DFT results

Within HSE06, the CaNiGa2(001) surface (Cmcm) (17.2 Å thick) is found to have a calculated bandgap of 0.00 eV.
Within PBEsol, the TiV2C2(010) surface (Immm) (6.0 Å thick) is found to have a calculated bandgap of 0.00 eV.
Within r2SCAN, Pt2Ni2Cu3Ru (I4mm) is found to have a calculated bandgap of 0.00 eV.
Within PBEsol, Hf8Sn (I4/mmm) is found to have a calculated bandgap of 0.00 eV.